Simulation summary

C4H2N2O4 (P21/c) (at 4.5 GPa) was studied in r2SCAN+D3(BJ) (remark: without LO-TO splitting), where its ω_max(Γ) equals 3220 cm-1.
Within DFT-r2SCAN, NaSbO3 (sodium metaantimonate) (Cmcm) (uniaxial strain ε = -2% along [010]) is found to have a theoretical E_gap of 1.74 eV. As measured, unstrained NaSbO3 (ilmenite, R-3) has a band gap of 3.6 eV.
BaCoNi3O8 (R-3m) was studied in DFT-HSE06, where its theoretical E_gap equals 0.00 eV.
kyanite (Al2SiO5) (P-1) was studied in DFT-HSE06, where its theoretical smallest valence-to-conduction band gap at the same k-point equals 7.839 eV. In experiments on it, the band gap is 9.4 eV (kyanite, 300 K, normal-incidence specular reflectance).